First-principles data

According to r²SCAN, Pd at the bcc-Mo Σ17 (530)[001] symmetric tilt grain boundary (solute swapped for a Mo atom 0.5 Å from the plane of the boundary, one per 0.87 nm² of boundary area) (remark: this method missed its lab check) has an energy change on moving the solute from a substitutional site in bulk Mo to the segregation site of -1.24 eV.